[r2SCAN meta-GGA] rhombohedral La₂Zn₁₅Ga₂ (#166): CIELAB lightness L* = 87, a* = -1, yellowness (b*) = -1, chroma in the CIE L*a*b* colour space = 2
[r2SCAN meta-GGA] orthorhombic Pd₂CuP (#62): CIELAB lightness L* = 75, a* = 2, yellowness (b*) = 2, chroma in the CIE L*a*b* colour space = 3